Simulation summary

DFT (r2SCAN) run on Hf3Mo [Immm, orthorhombic] finished: density of states within about 0.2 eV of the Fermi level = 0.847 states/eV per atom, mean Fermi velocity = 3.902 10⁵ m/s
DFT (r2SCAN) run on Ni2AgGa [I4/mmm] finished: volume = 12.8 Å³/atom
hybrid DFT (HSE06) run on TaZr3C4 [Pm-3m], on the lattice of TaTi3C4 finished: calculated band gap = 0.00 eV
rVV10 run on TeP2O6F2 [P-3, trigonal] finished: hole mass (harmonic mean over directions) = 3.074 m_e, shear modulus (Hill average) = 16.15 GPa, Young's modulus (Hill average) = 39.66 GPa, elastic constant C11 = 59.05 GPa, elastic constant C12 = 7.07 GPa
hybrid DFT (HSE06) run on MoNi [Pmma, orthorhombic] finished: lowest optical phonon at the zone centre (negative if imaginary) = 52.27 cm⁻¹
hybrid DFT (HSE06) run on B4P2AsSb [Pmm2, orthorhombic] finished: calculated band gap = 1.34 eV
r2SCAN+D3(BJ)-ATM run on Cs5CuO2Te [P4/mmm] finished: mean electron effective mass = 0.57 m_e
DFT (r2SCAN) run on Ru2AlNi [Pmm2, orthorhombic] finished: volume = 12.9 Å³/atom